DFT results

When RbTlI2Br2 [Pnma] is calculated with HSE, the ΔH_f is -0.93 eV atom⁻¹.
When HgGeBr4 [P21/m, No. 11] (spin-restricted) is calculated with r2SCAN+rVV10, the ΔH_f is -0.59 eV atom⁻¹.
When NaAgSiF6 [P212121] is calculated with r²SCAN, the ΔH_f is -2.90 eV atom⁻¹.
When CoNi2Ge2 [Pmma, No. 51] is calculated with r²SCAN, the ΔH_f is -0.18 eV atom⁻¹.
We ran r²SCAN on L12 Co3Pt and found that its ΔH_f is -0.08 eV atom⁻¹.
When Ta4B3 [I-43d] is calculated with r²SCAN, the ΔH_f is -0.57 eV atom⁻¹.
Experimentally, SeO2 (P42/mbc) has a formation enthalpy of -56.33 kcal/mol, or -0.8142 eV/atom (298 K). When α-SeO2 is calculated with r²SCAN, the ΔH_f is -0.70 eV atom⁻¹.
As measured, TeO2 (P41212) has a formation enthalpy of -321 kJ/mol (298 K). We ran r²SCAN on rutile TeO2 and found that its ΔH_f is -0.72 eV atom⁻¹.